DFT (r2SCAN) gives Co2Ir (C2/m) a plasma frequency of 4.53 eV, a rms Fermi velocity of 3.85 ×10⁵ m/s, a resistivity times mean free path of 10.8 ×10⁻¹⁶ Ω m², a lowest plasma frequency of 3.64 eV, a highest plasma frequency of 5.61 eV and a resistivity times mean free path along best axis of 6.97 ×10⁻¹⁶ Ω m². DFT (r2SCAN) predicts that TiW$_2$Cr (F$\bar{4}$3m) has a plasma frequency of 5.17 eV, a rms Fermi velocity of 4.17 ×10⁵ m/s and a resistivity times mean free path of 8.34 ×10⁻¹⁶ Ω m². r2SCAN+rVV10 predicts that Rb$_3$As$_2$ (C2/c) has a plasma frequency of 0.79 eV, a rms Fermi velocity of 1.09 ×10⁵ m/s, a resistivity times mean free path of 95.7 ×10⁻¹⁶ Ω m², a lowest plasma frequency of 0.66 eV, a highest plasma frequency of 0.99 eV and a resistivity times mean free path along best axis of 67.6 ×10⁻¹⁶ Ω m². DFT (r2SCAN) predicts that La$_3$Ir$_2$Ga$_2$ (Pbcm) has a plasma frequency of 1.91 eV, a rms Fermi velocity of 2.61 ×10⁵ m/s, a resistivity times mean free path of 38.7 ×10⁻¹⁶ Ω m², a lowest plasma frequency of 1.47 eV, a highest plasma frequency of 2.45 eV and a resistivity times mean free path along best axis of 24.8 ×10⁻¹⁶ Ω m². DFT (r2SCAN) gives CrAlB (Cmcm) a plasma frequency of 1.93 eV, a rms Fermi velocity of 2.25 ×10⁵ m/s, a resistivity times mean free path of 33.2 ×10⁻¹⁶ Ω m², a lowest plasma frequency of 1.17 eV, a highest plasma frequency of 2.51 eV and a resistivity times mean free path along best axis of 19.2 ×10⁻¹⁶ Ω m². DFT (r2SCAN) gives Ho$_2$Al (Pnma) a plasma frequency of 2.53 eV, a rms Fermi velocity of 2.97 ×10⁵ m/s, a resistivity times mean free path of 23.8 ×10⁻¹⁶ Ω m², a lowest plasma frequency of 2.20 eV, a highest plasma frequency of 2.80 eV and a resistivity times mean free path along best axis of 20.4 ×10⁻¹⁶ Ω m². DFT (r2SCAN) predicts that Sc3RhPtGa3Ge (P-6) has a plasma frequency of 3.49 eV, a rms Fermi velocity of 4.51 ×10⁵ m/s, a resistivity times mean free path of 18.8 ×10⁻¹⁶ Ω m², a lowest plasma frequency of 2.76 eV, a highest plasma frequency of 4.62 eV and a resistivity times mean free path along best axis of 10.3 ×10⁻¹⁶ Ω m². DFT (r2SCAN) gives CaHf4S8 (R-3m) a plasma frequency of 3.10 eV, a rms Fermi velocity of 5.18 ×10⁵ m/s, a resistivity times mean free path of 27.2 ×10⁻¹⁶ Ω m², a lowest plasma frequency of 1.34 eV, a highest plasma frequency of 3.68 eV and a resistivity times mean free path along best axis of 19.5 ×10⁻¹⁶ Ω m². DFT (r2SCAN) gives La$_3$Ir$_2$Zn (Pnma) a plasma frequency of 1.95 eV, a rms Fermi velocity of 2.15 ×10⁵ m/s, a resistivity times mean free path of 30.2 ×10⁻¹⁶ Ω m², a lowest plasma frequency of 1.86 eV, a highest plasma frequency of 2.03 eV and a resistivity times mean free path along best axis of 26.4 ×10⁻¹⁶ Ω m². DFT (r2SCAN) predicts that CaNi$_2$Zn$_3$ (P6/mmm) has a plasma frequency of 4.55 eV, a rms Fermi velocity of 4.76 ×10⁵ m/s, a resistivity times mean free path of 12.5 ×10⁻¹⁶ Ω m², a lowest plasma frequency of 3.59 eV, a highest plasma frequency of 6.03 eV and a resistivity times mean free path along best axis of 8.24 ×10⁻¹⁶ Ω m². DFT (r2SCAN) predicts that FePt$_6$Ga (P4/mmm) has a plasma frequency of 3.97 eV, a rms Fermi velocity of 3.64 ×10⁵ m/s, a resistivity times mean free path of 12.2 ×10⁻¹⁶ Ω m², a lowest plasma frequency of 3.61 eV, a highest plasma frequency of 4.14 eV and a resistivity times mean free path along best axis of 11.2 ×10⁻¹⁶ Ω m². DFT (r2SCAN) gives Sr2Mg5Au3 (Cmc21) a plasma frequency of 3.52 eV, a rms Fermi velocity of 4.70 ×10⁵ m/s, a resistivity times mean free path of 20.3 ×10⁻¹⁶ Ω m², a lowest plasma frequency of 2.73 eV, a highest plasma frequency of 4.57 eV and a resistivity times mean free path along best axis of 12.5 ×10⁻¹⁶ Ω m². DFT (r2SCAN) predicts that AgZn$_8$Ga$_5$ (I$\bar{4}$) has a plasma frequency of 4.36 eV, a rms Fermi velocity of 6.72 ×10⁵ m/s, a resistivity times mean free path of 19.0 ×10⁻¹⁶ Ω m², a lowest plasma frequency of 4.24 eV, a highest plasma frequency of 4.42 eV and a resistivity times mean free path along best axis of 19.0 ×10⁻¹⁶ Ω m². DFT (r2SCAN) gives La$_3$Pd$_4$Si$_2$ (C2/m) a plasma frequency of 2.91 eV, a rms Fermi velocity of 3.39 ×10⁵ m/s, a resistivity times mean free path of 23.4 ×10⁻¹⁶ Ω m², a lowest plasma frequency of 1.71 eV, a highest plasma frequency of 3.46 eV and a resistivity times mean free path along best axis of 17.0 ×10⁻¹⁶ Ω m². DFT (r2SCAN) predicts that La$_2$RhPd$_3$Sn$_4$ (P$\bar{4}$m2) has a plasma frequency of 4.07 eV, a rms Fermi velocity of 4.81 ×10⁵ m/s, a resistivity times mean free path of 15.2 ×10⁻¹⁶ Ω m², a lowest plasma frequency of 2.86 eV, a highest plasma frequency of 4.55 eV and a resistivity times mean free path along best axis of 11.9 ×10⁻¹⁶ Ω m². DFT (r2SCAN) predicts that V$_2$MoCr (P4/mmm) has a plasma frequency of 5.53 eV, a rms Fermi velocity of 4.81 ×10⁵ m/s, a resistivity times mean free path of 8.18 ×10⁻¹⁶ Ω m², a lowest plasma frequency of 3.94 eV, a highest plasma frequency of 6.17 eV and a resistivity times mean free path along best axis of 6.54 ×10⁻¹⁶ Ω m². DFT (r2SCAN) gives Ti8VSn2 (Immm) a plasma frequency of 1.44 eV, a rms Fermi velocity of 1.41 ×10⁵ m/s, a resistivity times mean free path of 36.1 ×10⁻¹⁶ Ω m², a lowest plasma frequency of 1.10 eV, a highest plasma frequency of 1.85 eV and a resistivity times mean free path along best axis of 23.7 ×10⁻¹⁶ Ω m². DFT (r2SCAN) gives La$_2$Ir$_3$Si$_5$ (Ibam) a plasma frequency of 2.33 eV, a rms Fermi velocity of 3.29 ×10⁵ m/s, a resistivity times mean free path of 32.9 ×10⁻¹⁶ Ω m², a lowest plasma frequency of 2.07 eV, a highest plasma frequency of 2.76 eV and a resistivity times mean free path along best axis of 25.4 ×10⁻¹⁶ Ω m². DFT (r2SCAN) gives SrZnGa$_3$ (I4mm) a plasma frequency of 5.74 eV, a rms Fermi velocity of 9.28 ×10⁵ m/s, a resistivity times mean free path of 14.7 ×10⁻¹⁶ Ω m², a lowest plasma frequency of 4.13 eV, a highest plasma frequency of 6.40 eV and a resistivity times mean free path along best axis of 12.5 ×10⁻¹⁶ Ω m². DFT (r2SCAN) predicts that La2PdGe2 (C2/m) has a plasma frequency of 1.61 eV, a rms Fermi velocity of 2.54 ×10⁵ m/s, a resistivity times mean free path of 55.3 ×10⁻¹⁶ Ω m², a lowest plasma frequency of 1.03 eV, a highest plasma frequency of 1.89 eV and a resistivity times mean free path along best axis of 41.6 ×10⁻¹⁶ Ω m². DFT (r2SCAN) predicts that TiAgIn$_2$ (P4/mmm) has a plasma frequency of 3.25 eV, a rms Fermi velocity of 4.87 ×10⁵ m/s, a resistivity times mean free path of 24.4 ×10⁻¹⁶ Ω m², a lowest plasma frequency of 2.90 eV, a highest plasma frequency of 3.86 eV and a resistivity times mean free path along best axis of 18.0 ×10⁻¹⁶ Ω m². DFT (r2SCAN) predicts that Fe3Pd12Ga (P4/mmm) has a plasma frequency of 3.90 eV, a rms Fermi velocity of 4.10 ×10⁵ m/s, a resistivity times mean free path of 17.1 ×10⁻¹⁶ Ω m², a lowest plasma frequency of 3.70 eV, a highest plasma frequency of 3.99 eV and a resistivity times mean free path along best axis of 15.9 ×10⁻¹⁶ Ω m². DFT (r2SCAN) gives ZrFe$_3$Co$_3$Ga$_6$ (P$\bar{1}$) a plasma frequency of 2.05 eV, a rms Fermi velocity of 2.00 ×10⁵ m/s, a resistivity times mean free path of 26.2 ×10⁻¹⁶ Ω m², a lowest plasma frequency of 1.82 eV, a highest plasma frequency of 2.18 eV and a resistivity times mean free path along best axis of 22.7 ×10⁻¹⁶ Ω m². DFT (r2SCAN) predicts that IrPd3 (I4/mmm) has a plasma frequency of 5.32 eV, a rms Fermi velocity of 3.41 ×10⁵ m/s, a resistivity times mean free path of 6.99 ×10⁻¹⁶ Ω m², a lowest plasma frequency of 3.92 eV, a highest plasma frequency of 5.89 eV and a resistivity times mean free path along best axis of 6.06 ×10⁻¹⁶ Ω m².